DFT results

- CoB (Pnma), on the r2SCAN structure: RPA (remark: from ferromagnetic hcp Co) formation energy -0.27 eV per atom
- rutile titanium(IV) oxide (P4$_{2}$/mnm): PET-MAD (a learned potential that was trained on r²SCAN), at its own relaxed structure and not DFT's formation energy -3.32 eV per atom [lab value: formation enthalpy -945 kJ/mol (rutile, 298 K)]